Computed values

tetragonal LuCoPO (P4/nmm), +1.5% (001) biaxial strain / r2SCAN+rVV10 / total magnetic moment per atom 0.13 Bohr magnetons per atom
triclinic MnAl2S2Se2 (P1) / vdW-DF-cx+U / total magnetic moment per atom 0.71 Bohr magnetons per atom
InGaV2As4 (Amm2) / r2SCAN+rVV10 / total magnetic moment per atom 0.50 Bohr magnetons per atom
trigonal Ta2Ti2CN3 (P3m1), in the Ta2W2CN3 lattice / SCAN / total magnetic moment per atom 0.20 Bohr magnetons per atom
Hf2VS2Se4 (P3m1) / rVV10 / total magnetic moment per atom 0.12 Bohr magnetons per atom
PtPdNi4 (F-43m) / DFT-r2SCAN (remark: doubtful) / total magnetic moment per atom 0.57 Bohr magnetons per atom
Gd3GaO (Pm-3m), -3.6% uniaxial strain along [001], other dimensions held / DFT-PBEsol (remark: not the ground state) / total magnetic moment per atom 4.26 Bohr magnetons per atom
monoclinic Gd3Cu2AgO6 (C2/m) / DD-RSH-CAM / total magnetic moment per atom 1.75 Bohr magnetons per atom